Q: What does r2SCAN ΔSCF on r2SCAN+rVV10 geometries give for a C atom (in CHF2; bonded to H and 2 F, and to N of the surface) of reacted CF2 (turned into CHF2 (with H from the slab, on N)) on (NH₂ + H)/Si(100)-(2×1) (one pair per dimer, all NH₂ on one side of the row) (0.85 nm⁻² coverage) (remark: not checked against measurements; other products may be lower)?
A: The C 1s XPS shift due to initial-state effects, relative to C with 2 bonded F neighbors in CF₂ vapor is -0.67 eV.

Q: What does r2SCAN ΔSCF on r2SCAN+rVV10 geometries give for a C atom (bonded to O and 2 C) of intact adsorbed acetylacetone (enol) on GaN(101̄0) (clean surface) (1.01 nm⁻² coverage) (remark: not checked against measurements; at best metastable, as a reacted form is lower)?
A: The initial-state part of the C 1s shift (relative to C bonded to O and 2 C in gaseous Hacac, 1.25, 1.43 and 1.50 Å from its heavy neighbours) is 1.01 eV.

Task: estimate the r2SCAN ΔSCF result for the C-Si pair (C_B–Si_B) in h-BN (at the measured lattice, charge 0, atom: C with 3 N at 1.33 to 1.40 Å, part of the defect) (remark: such values missed their lab check).
Answer: initial-state C 1s binding-energy shift with respect to the C_N defect with charge -1 8.70 eV

Task: estimate the r2SCAN ΔSCF on r2SCAN+rVV10 geometries result for a C atom (bonded to 3 H and C; one of 4 alike) of intact adsorbed SiH3(NiPr2) on bare MgO(100) (coverage 0.71 per nm²) (remark: not checked against measurements).
Answer: initial-state C 1s binding energy shift with respect to C bound to 3 H and another C in gaseous SiH₃(NiPr₂) -0.38 eV

Q: What does r2SCAN ΔSCF on r2SCAN+rVV10 geometries give for a C atom (in C4F4; bonded to F and C, and to O of the surface) of reacted hexafluorobutadiene (split into C4F4 (on Hf and O) and 2 × F (on Hf)) on bare (001) surface of monoclinic HfO₂ (0.95 nm⁻² coverage) (remark: not checked against measurements; the surface is metastable, as it has a lower form; other products may be lower)?
A: The initial-state C 1s binding energy shift with respect to C bound to 2 F and another C in gaseous C₄F₆ is 1.27 eV.

Task: estimate the r2SCAN ΔSCF on r2SCAN+rVV10 geometries result for a C atom (bonded to O and 2 C, and to O of the surface) of intact adsorbed acetylacetone (enol) on hexagonal La₂O₃ with a bare (0001) surface (0.83 nm⁻² coverage) (remark: not checked against measurements; at best metastable, as a reacted form is lower).
Answer: initial-state part of the C 1s shift (relative to C bonded to O and 2 C in gaseous Hacac, 1.31, 1.38 and 1.49 Å from its heavy neighbours) 0.46 eV

Q: What does r2SCAN ΔSCF on r2SCAN+rVV10 geometries give for a C atom (in a molecule with no bond to the surface; bonded to 3 H and O) of intact adsorbed MeOH on O/TiN(111) (1 ML in bulk-continuation N sites, 1/3 of the O present as OH) (1.08 nm⁻² coverage) (remark: not checked against measurements; an idealized termination)?
A: The initial-state part of the C 1s shift (relative to C bonded to 3 H and O in gaseous MeOH, after adding the adsorbate-free surface's work function) is -0.06 eV.

Task: estimate the r2SCAN ΔSCF on r2SCAN+rVV10 geometries result for a C atom (bonded to 3 H and C; one of 6 alike) of intact adsorbed SiH2(NHtBu)2 on distorted form of the adsorbate-free c-TaN(100) surface (0.65 nm⁻² coverage) (remark: not checked against measurements; the thin slab distorts; the surface is metastable, as it has a lower form; the slab is probably too thin, so it may be 0.4 eV off).
Answer: initial-state part of the C 1s shift (relative to C bonded to 3 H and C in gaseous SiH2(NHtBu)2, after adding the adsorbate-free surface's work function) 1.02 eV

Task: estimate the r2SCAN ΔSCF on r2SCAN+rVV10 geometries result for a C atom (bonded to O and 3 C; one of 4 alike) of intact adsorbed Hf(OtBu)4 on bare Cu(111) (coverage 0.67 per nm²) (remark: not checked against measurements).
Answer: initial-state part of the C 1s shift (relative to C bonded to O and 3 C in gaseous Hf(OtBu)4, after adding the adsorbate-free surface's work function) 1.18 eV

Q: What does r2SCAN ΔSCF on r2SCAN+rVV10 geometries give for a C atom (in C5H7CuO2; bonded to O and 2 C; one of 2 alike) of the adsorbed product of the step Cu(acac)2 → Cu(acac)* + acac* on bare (111)-oriented iridium surface (0.98 nm⁻² coverage) (remark: not checked against measurements; the product may have lower forms)?
A: The carbon 1s chemical shift (initial-state part, relative to carbon bonded to 4 H in CH₄ vapour, after adding the work function of the surface without adsorbates) is 4.21 eV.